With r²SCAN, we obtain for MgNi3Ga2 (space group P63/mmc) an average Mg Bader charge of 1.61 e, an average Ni Bader charge of -0.60 e and an average Ga Bader charge of 0.10 e.
Calculations on Sc2Ta3C4 (scandium tantalum carbide) (space group No. 12) with r²SCAN yield a D(EF) of 0.31 per eV per atom.
With r2SCAN shifted to the HSE06 gap, we obtain for BaZnSnF6 (barium zinc tin fluoride) (space group No. 143) an E_onset (direct absorption, α = 1/μm) of 5.76 eV, a theoretical blueshift of the absorption onset from the bandgap of 0.32 eV, an E_onset (direct absorption, α = 10/μm) of 5.79 eV, a direct absorption coefficient at 589 nm of 0.00 per μm and a η_max of an ideal 0.5 μm thick solar cell (direct transitions only) of 0.0 %.
Calculations on NiScPa2S5 (nickel scandium protactinium sulfide) (space group No. 36) with r²SCAN yield a theoretical band gap with SOC of 0.00 eV.